DFT results

AgCuCoIn [F-43m], at 10 GPa by DFT-PBEsol => net magnetic moment 0.11 μB per atom
titanium(IV) oxide-B, +1.5% biaxial strain in the (100) plane by MACE-MPA-0 (machine-learned potential) => energy relative to the unstrained cell 4.007 meV/atom, mean in-plane stress, positive in tension 3.372 GPa